First-principles data

crystal & symmetry & method & DOS within ~0.2 eV of E$_{F}$ [states/eV per atom] \\
\hline
Ta3C2 & R3m & SCAN & 0.390 \\